According to HSE, near-interfacial V_O defect with one N atom added, a-HfO2 on a-In2O3 (6.5 Å into the amorphous In2O3 from interface 1) (remark: one site in one model; shallow levels aren't counted; includes a wider rearrangement of the stack) has a stable charge across the gap of amorphous In2O3 of 4 e.